Computed values

Task: estimate the r2SCAN+rVV10 result for the (11-1) surface of Pb₇HfSn₈Te₁₆ in C2/m.
Answer: specific surface energy 0.43 J m-2

Q: What does r2SCAN+rVV10 give for Co₃InSnS₂ in R-3m?
A: The V/N is 15.2 Å³/atom.

Task: estimate the r2SCAN meta-GGA result for ThHg₃ in P6₃/mmc.
Answer: B0 82 GPa

Task: estimate the r2SCAN meta-GGA result for the (20-1) surface of Zr2PtSi2 in C2/m.
Answer: specific surface energy 1.88 J m-2

Q: What does the study of a defect (r2SCAN+rVV10, against HSE06's band edges) give for Be at an interstitial site (Beᵢ) in BiInTe₃ in P2₁/m?
A: The defect formation energy at mid-gap under the most favorable growth conditions is 0.67 eV and the ΔEf of the interstitial (EF at mid-gap, μ of the pure element) is 0.00 eV.

Task: estimate the r2SCAN meta-GGA result for ErTa₂N₄ in Pnma.
Answer: formation energy -1.52 eV atom⁻¹

Q: What does r2SCAN meta-GGA give for a neutral Hf vacancy (VHf) in Hf₂GaGe in P2₁/m (Hf-rich)?
A: The defect formation enthalpy ΔHf is 3.06 eV.

Task: estimate the r2SCAN meta-GGA result for a neutral Se vacancy (VSe) in CuGaSnSe₄ in I-4.
Answer: change in net spin moment caused by a single vacancy 0.00 Bohr magnetons